Mg2B3 (C2/m) was studied in GGA-PBEsol, where its volume equals 13 Å³/atom.
Cd3HgTe4 (R3m) (+2.25% uniaxial strain along [1-100], other dimensions held) was studied in GGA-PBEsol (remark: doubtful: differences from other cells or methods may come from unequal k-meshes, smearings or other settings; without LO-TO splitting), where its top optical phonon equals 150 cm-1.
As measured, unstrained O3SnZn (R3c) has a band gap of 3.4 eV. Within HSE, LN-type O3SnZn (+4.5% [1-100] uniaxial strain) is found to have a computed smallest direct gap of 2.912 eV.
Within optB86b-vdW, C2MoN2Nb3 (P3m1) is found to have a volume of 11 Å³/atom.
AuNi2Sn2 (P3m1) was studied in mBEEF, where its energy of formation equals -0.3 eV/atom.
Within r²SCAN, In2Rh (Cmc2_1) (+3% [001] uniaxial strain) (remark: without LO-TO splitting) is found to have a top optical phonon of 221 cm-1.
GeNb7 (Pm-3) was studied in BEEF-vdW, where its volume equals 18 Å³/atom.
AgAuSn8 (C222) was studied in SevenNet-0 (machine-learned potential), where its elastic Debye temperature equals 106.3 K.
Co2PbSn3 (Fmm2) (P = 2 GPa) was studied in GGA-PBEsol, where its lowest optical phonon at the zone centre (negative if imaginary) equals 95.70 cm⁻¹.
InTaSe4 (P2/c) was studied in HSE (remark: doubtful), where its computed band gap equals 0.2 eV.
ZnBi2TiO6 (R3) was studied in r2SCAN+D3(BJ)-ATM, where its volume equals 13 Å³/atom.
Co5Nb (F-43m) (P = 6 GPa) was studied in WC, where its computed band gap equals 0.0 eV.
S5SeZr3 (R3) ((0001)-plane biaxial strain: -0.5%) was studied in rVV10, where its energy relative to the unstrained cell equals 0.547 meV/atom and its mean in-plane stress, positive in tension equals -0.747 GPa.
Within LDA, Al3NiRu2 (P-3m1) is found to have a volume of 12 Å³/atom.
Within PET-MAD-S 1.6 (machine-learned potential), Ga2Al2PN3 (Pmm2) (remark: without LO-TO splitting) is found to have a top optical phonon of 696 cm-1.
Within SevenNet-l3i5 (machine-learned potential), BaPdPbSi2 (I4mm) (on the lattice of BaPdGeSi2) is found to have a lowest optical phonon at the zone centre (negative if imaginary) of 49.55 cm⁻¹.
In experiments on Sr3Ti2O7 (I4/mmm), the static permittivity is 57.9 (ceramic, at 2.5 GHz). Within GGA-PBEsol, Ruddlesden–Popper Sr3Ti2O7 (I4/mmm) (remark: doubtful: two programs disagree under PBEsol) is found to have a static permittivity of 131.
As2LiO6Ru (R3) was studied in GGA-PBEsol (remark: not the ground state; doubtful: the gap is so narrow that the bands may be inverted), where its mean electron mass equals 1.79 m_e.
Within HSE, MoTa4W (P4/mmm) (remark: doubtful: it includes the strain energy of another functional's geometry) is found to have an energy of formation of -0.1 eV/atom.
Within PET-OMAD-S (machine-learned potential), BBa2ClN2 (R-3m) is found to have an energy of formation of -1.5 eV/atom.
Within PBEsol+D3(BJ), AgAl3AuSr (P6_3/mmc) is found to have a density of states within about 0.4 eV of the Fermi level of 0.312 states/eV per atom.
Within GGA-PBEsol, BiCu2LiS4 (I-42m) ((001)-plane biaxial strain: -0.75%) is found to have a lowest optical phonon at the zone centre (negative if imaginary) of 66.89 cm⁻¹.
Within r²SCAN, Br4Fr2ILi3 (Cm) is found to have a mean electron mass of 0.35 m_e.
Ag3Te4V (P-43m) ((110)-plane biaxial strain: -1%) was studied in MN15-L, where its computed smallest direct gap equals 0.868 eV.